DFT results

Sc2InGaO6 (space group R3, no. 146) (+0.5% biaxial strain in the (0001) plane) was studied in PW91, where its strain energy per atom equals 0.483 meV/atom and its average in-plane stress (σxx + σyy)/2 (tensile > 0) equals 1.671 GPa.

A sheet of CrTe2 was studied in DFT-PBE (remark: not the ground state), where its N(E) within ~0.2 eV of EF equals 0.580 states/eV per atom, its spin polarization ratio near the Fermi energy equals 67.29 % and its maximum spin magnetic moment on a single atom equals 2.685 μB.